Formula & Symmetry & System & Functional & Remark & Substitution energy [eV] \\
\hline
InPdTiMg & P4mm & Cd on the In site (CdIn), 1 in every 8 substituted & HSE & - & 0.16 \\
SnCuHf & P6_3mc & Zr on the Hf site (ZrHf), 1 in every 12 substituted & SevenNet-l3i5 (machine-learned potential) & - & -0.37 \\
Al2CuNiCo & P3m1 & Li on the Cu site (LiCu), 1 in every 6 substituted & BLYP & doubtful: it includes the strain energy of another functional's geometry & -0.01 \\
BeMgSi2P4 & I-4 & Au on the Mg site (AuMg), 1 in every 4 substituted & LAK & doubtful: it includes the strain energy of another functional's geometry & 1.98 \\
V2Ti2GeSi & P4mm & Ta on the vanadium site (Ta_V), 1 in every 8 substituted & r²SCAN & - & 0.46 \\
rock-salt InP & Fm-3m & Y substituting for In, 1 in 16 & r2SCAN+SOC & doubtful & -2.98 \\
CdZnTe2 & C2 & In substituting for Cd (site 2 of 3), 1 in 9 & PET-MAD-S 1.6 (machine-learned potential) & - & 0.40 \\
Zn4TiZr & F-43m & In on the Zn site (InZn), 1 in every 16 substituted & LDA & doubtful: it includes the strain energy of another functional's geometry & 0.41 \\
SnCaSr2Te4 & P2/m & Al on the Sn site (AlSn), 1 in every 4 substituted & r2SCAN+rVV10 & - & 0.84 \\
TiAl3-type InPd3 & I4/mmm & Sb on the Pd site (SbPd) (site 2 of 2), 1 in every 24 substituted & GGA-PBEsol & doubtful & 0.48 \\
Y4AsSe3 & Cmmm & S on the Se site (SSe) (site 1 of 2), 1 in every 12 substituted & GGA-PBEsol & - & -0.39 \\
Pd2AuSe3 & P-3m1 & Sb substituting for Au, 1 in 6 & r2SCAN+SOC & doubtful: it includes the strain energy of another functional's geometry & -0.87 \\
IrSc6Te2 & P31m & Sn on the Ir site (SnIr), 1 in every 6 substituted & HSE & doubtful: it includes the strain energy of another functional's geometry & 0.96 \\
Cd2Zn2SSe3 & Amm2 & Ga substituting for Cd, 1 in 8 & HSE & - & 1.31 \\
AlMoNbC & P6_3mc & Ti on the Mo site (TiMo), 1 in every 8 substituted & GGA-PBEsol & - & -1.45 \\
chalcopyrite magnesium germanium diphosphide & - & Mo on the Ge site (MoGe), 1 in every 10 substituted & r²SCAN & - & 1.11 \\
φ-In2Ag & I4/mcm & Au on the Ag site (AuAg), 1 in every 8 substituted & r²SCAN & - & -0.50 \\
Si8CGe7 & Pm & Sn on the Si site (SnSi) (site 3 of 8), 1 in every 16 substituted & GGA-PBEsol & - & 0.79 \\
InPt4Y2Ge3 & C222 & Ga on the Ge site (GaGe) (8-fold site), 1 in every 9 substituted & PET-MAD-S 1.6 (machine-learned potential) & - & -0.43 \\
Ta4Al3 & P6/mmm & W substituting for Ta (8-fold site), 1 in 16 & mBEEF & doubtful: it includes the strain energy of another functional's geometry & 0.42 \\
epsilon-iron monosilicide & - & Mo on the Si site (MoSi), 1 in every 16 substituted & r²SCAN & doubtful: the cells may be in different spin or electronic states, so their differences needn't come from the stated change & 1.55 \\
Ag2ScSb & P4/mmm & Nb on the Sc site (NbSc), 1 in every 8 substituted & r²SCAN & - & 2.18 \\
Ga2Ru3La5 & I2_13 & In on the Ga site (InGa), 1 in every 8 substituted & PET-OMat-S (machine-learned potential) & - & 0.47 \\
tritin tetraoxide (Sn3O4) & P2_1/c & Lu on the Sn site (LuSn) (3-fold site), 1 in every 12 substituted & BEEF-vdW & - & -1.97 \\